Task: estimate the HSE06 result for CaO2 (space group Pnma).
Answer: formation energy per atom -1.86 eV/atom
When CaO2 (I4/mmm) is measured, the formation enthalpy is -659.4 kJ/mol (298 K).